{"formula": "Hg3Se2SnTe2", "sg": "No. 47", "xc": "rSCAN", "remark": "doubtful: it includes the strain energy of another functional's geometry", "heat of formation [eV atom⁻¹]": -0.16}
{"formula": "CuPt-ordered Ga0.5Al0.5As", "case": "+2.4% strain applied along the [0001] axis", "xc": "PET-OMAD-S (machine-learned potential)", "lowest q = 0 optical phonon frequency ν_opt (minus sign if imaginary) [cm^-1]": 63.03}
{"formula": "O6Pb2SnTi", "sg": "No. 14", "case": "under biaxial strain of +1.5% in the (001) plane", "xc": "DFT-PBEsol", "remark": "doubtful", "hole eff. mass (directional harmonic avg.) [m0]": 0.895}
{"formula": "Co9NbTaTi", "sg": "No. 38", "xc": "SevenNet-0 (machine-learned potential)", "lowest q = 0 optical phonon frequency ν_opt (minus sign if imaginary) [cm^-1]": 71.63}
{"formula": "Ru4CoPtNi2", "sg": "P4/mmm", "xc": "MACE-MPA-0 (machine-learned potential)", "lowest q = 0 optical phonon frequency ν_opt (minus sign if imaginary) [cm^-1]": 103.8}
{"formula": "ordered GeS1.75Se0.25", "sg": "No. 160", "case": "lattice fixed to that of Sn4S7Se", "xc": "DFT-PBEsol", "computed band gap [eV]": 0.15}
{"formula": "LiNaO6Ta2", "sg": "No. 225", "case": "at a pressure of 2.5 GPa", "xc": "DFT-PBEsol", "lowest q = 0 optical phonon frequency ν_opt (minus sign if imaginary) [cm^-1]": -200.4}
{"formula": "Al3AsGa3P5", "sg": "No. 156", "case": "under biaxial strain of +0.5% in the (0001) plane", "xc": "RPBE", "mean atomic volume [Å³/atom]": 22.2}
{"formula": "zinc-blende Sn0.5Ge0.5", "case": "at a pressure of 4 GPa", "xc": "SCAN", "remark": "doubtful", "density of states within about 0.2 eV of the Fermi energy [states/eV per atom]": 0.014}
{"formula": "Cu2InAlO4", "sg": "C2/m", "case": "-1.6% uniaxial strain along [010]", "xc": "PET-MAD-S 1.6 (machine-learned potential)", "mean atomic volume [Å³/atom]": 11.6}
{"formula": "ordered FeHg0.5Cd0.5", "sg": "No. 225", "xc": "DFT-PBE", "remark": "not the ground state; without LO-TO splitting", "maximum zone-center phonon frequency (no LO-TO splitting) [cm^-1]": 178}
{"formula": "ordered Hg0.5Zn0.5S", "sg": "No. 160", "case": "under biaxial strain of +3% in the (0001) plane", "xc": "DFT (LDA)", "lowest q = 0 optical phonon frequency ν_opt (minus sign if imaginary) [cm^-1]": 39.90}
{"formula": "MoReS3Se", "sg": "No. 156", "case": "under biaxial strain of +1% in the (0001) plane", "xc": "PBE+D3(BJ)", "density of states within about 0.2 eV of the Fermi energy [states/eV per atom]": 0.449, "E_strained − E_unstrained [meV/atom]": 1.956, "average in-plane normal stress (+ tensile, − compressive) [GPa]": 1.737}
{"formula": "STeW", "sg": "No. 160", "xc": "PBE+D3(BJ)", "heat of formation [eV atom⁻¹]": -0.46}
{"formula": "B6Lu5Ni19", "sg": "No. 191", "xc": "DFT-PBE", "net magnetization [Bohr magnetons per atom]": 0.00}
{"formula": "B4CoMn", "sg": "No. 25", "case": "(001) biaxial strain, ε∥ = +2.4%, ε⊥ = 0", "xc": "DFT-PBEsol", "remark": "doubtful", "E_strained − E_unstrained [meV/atom]": 17.48}
{"formula": "In2O3", "sg": "R-3", "xc": "DFT-PBEsol", "GH [GPa]": 59.83, "E_Hill [GPa]": 155.7, "C11 [GPa]": 265.7, "C12 [GPa]": 119.6, "C13 [GPa]": 73.51, "observed": "In2O3 (phase not stated): Young's modulus 160.03 GPa (film, 298 K, crystallised by plasma bombardment at -800 V bias, on glass, 30 nm indentation depth, nanoindentation)"}
{"formula": "LaBiAl2O6", "sg": "Imm2", "xc": "DFT-HSE06", "computed band gap [eV]": 4.13}
{"formula": "NbSSe", "case": "sheet", "xc": "DFT-PBE", "lowest q = 0 optical phonon frequency ν_opt (minus sign if imaginary) [cm^-1]": 151.1}
{"formula": "Al6GaP7", "sg": "No. 160", "xc": "revPBE", "average electron effective mass [m0]": 0.35}
{"formula": "As5Ga5InN", "sg": "No. 156", "xc": "DFT-PBE", "computed band gap [eV]": 0.00}
{"formula": "spinel MgO4Rh2", "sg": "No. 227", "xc": "DFT-PBEsol", "GH [GPa]": 50.31, "E_Hill [GPa]": 138.3, "C11 [GPa]": 234.8, "C12 [GPa]": 159.0, "C44 [GPa]": 60.82}
{"formula": "CuO6Pb2Tl2", "sg": "No. 139", "case": "at a pressure of 7.5 GPa", "xc": "DFT-PBE", "dilatation ΔV/V [%]": -7.354}
{"formula": "ordered Si0.25Ge0.75", "sg": "No. 115", "case": "(001) biaxial strain, ε∥ = +3.6%, ε⊥ = 0", "xc": "GFN1-xTB (tight binding)", "remark": "without LO-TO splitting", "maximum zone-center phonon frequency (no LO-TO splitting) [cm^-1]": 268}
{"formula": "BiSbSeTe2", "case": "freestanding sheet, isotropic in-plane strain of +4%", "xc": "RPBE", "remark": "doubtful", "E_vac − E_CBM [eV]": 5.00}
{"formula": "Al3MoTi4", "sg": "No. 8", "xc": "DFT-PBE", "remark": "doubtful: the average over energy may be far from the value at the Fermi level itself, and can even change the other way", "density of states within about 0.2 eV of the Fermi energy [states/eV per atom]": 0.805}
{"formula": "GaPd3", "sg": "No. 221", "xc": "DFT-PBE", "unit-cell parameter a [Å]": 3.921, "crystal density [g/cm³]": 10.71, "average nearest-neighbor distance [Å]": 2.773}
{"formula": "silicon carbide", "sg": "No. 156", "case": "uniaxial strain ∥ [0001]: +3%, transverse dimensions constant", "xc": "DFT-PBEsol", "average electron effective mass [m0]": 0.35, "observed": "unstrained SiC (α, wurtzite, P63mc): electron mass 0.6 m_e"}
{"formula": "In2SeS", "case": "sheet, +4% uniaxial strain in its plane, at right angles to a shortest lattice vector", "xc": "DFT (LDA)", "remark": "doubtful", "hole eff. mass (directional harmonic avg.) [m0]": 2.544}
{"formula": "SSeZr", "case": "freestanding sheet", "xc": "WC+SOC", "average electron effective mass [m0]": 0.40}
{"formula": "Se2Te2TiZr", "case": "freestanding sheet", "xc": "BLYP", "computed band gap [eV]": 0.00}
{"formula": "PtNiGeSi", "sg": "Pmn21", "case": "+1.5% shear strain between [100] and [010]", "xc": "DFT-r2SCAN", "remark": "doubtful: it includes the strain energy of another functional's geometry", "E_strained − E_unstrained [meV/atom]": 0.839}